Computed values

According to rev-vdW-DF2, the reaction Ti(cyclo[CCHCHCHCH])(N(CH3)2)3* → Ti(N(CH3)2)3* + cyclo[CCHCHCHCH]* on Al-terminated Al3Ti(110) (remark: the barrier may be too low, as DFT didn't follow the whole path) has a Ti-C distance in the transition state (breaking bond) of 3.17 Å, a magnitude of the transition state's imaginary frequency (rigid slab) of 75 cm-1, a net Bader charge on the adsorbate in the transition state of -1.91 e and a zero-point correction to the forward barrier of -0.02 eV.
According to rev-vdW-DF2, the bond scission of adsorbed Ti(CH3)Cl2 that gives TiCl2* and CH3* on Si-terminated C54-type TiSi2(111) has a Ti-C distance in the transition state (breaking bond) of 3.11 Å, a magnitude of the transition state's imaginary frequency (rigid slab) of 59 cm-1, a net Bader charge on the adsorbate in the transition state of -0.37 e and a zero-point correction to the forward barrier of 0.00 eV.
At the rev-vdW-DF2 level, splitting of Ti(C2H5)I3* into TiI3* and C2H5* on Al-terminated γ-TiAl(110) shows a Ti-C distance in the transition state (breaking bond) of 3.67 Å, a magnitude of the transition state's imaginary frequency (rigid slab) of 28 cm-1, a net Bader charge on the adsorbate in the transition state of -1.57 e and a zero-point correction to the forward barrier of -0.04 eV.